Calculated properties

Ga2 Sc1 Se6 Y3 in Cm, no. 8, ε_biax = +0.8% in the (100) plane / r2SCAN meta-GGA / theoretical energy gap 0.00 eV
Cd4 S1 Se2 Te1 in P4/mmm, no. 123, under 3 GPa pressure / LAK / theoretical energy gap 0.00 eV
Ir1 P1 Ta1 in Pnma, no. 62 / AM05 / theoretical energy gap 0.00 eV
Ge5 Si5 Sn6 in P3m1, no. 156 / DFT-LDA / theoretical energy gap 0.00 eV
SeO2 in P42/mbc, at 4.5 GPa / HSE06+D3(BJ) / theoretical energy gap 5.12 eV
PbGaBO4 in Pnma / B3LYP / theoretical energy gap 4.75 eV
F6 Ni1 Ru1 in P312, no. 149 / r2SCAN meta-GGA / theoretical energy gap 0.00 eV
Ag8Al3Ga3 in Pm, Pm order with 67% unlike pairs / HSE06 hybrid DFT / theoretical energy gap 0.00 eV
Cd6 S7 Se2 Te1 Zn4 in Pm, no. 6 / HSE06 hybrid DFT / theoretical energy gap 1.11 eV
Al3 Hf2 Zr2 in P6/mmm, no. 191, under biaxial strain of +2% in the (0001) plane, other dimensions fixed / N12-SX / theoretical energy gap 0.00 eV
La1 Na1 O6 Zr2 in C2/c, no. 15 / HSE06 hybrid DFT / theoretical energy gap 5.35 eV
Al2 As3 Ga4 P3 in Pm, no. 6 / PBEsol+D3(BJ) / theoretical energy gap 1.20 eV